At the r2SCAN+U level, Mg2MnNbO6 in P1 shows a gap slope with pressure of -17.5 meV/GPa, a theoretical gap slope with log volume of 2.85 eV, a theoretical least direct gap slope with log volume of 2.85 eV, a log moment slope with log volume of 0.25 and a hydrostatic bulk modulus of 163 GPa. According to r2SCAN+rVV10, cesium tetrabromogallate in Pnma has a gap slope with pressure of -1.2 meV/GPa, a theoretical gap slope with log volume of 0.01 eV, a theoretical least direct gap slope with log volume of -0.12 eV and a hydrostatic bulk modulus of 12.2 GPa.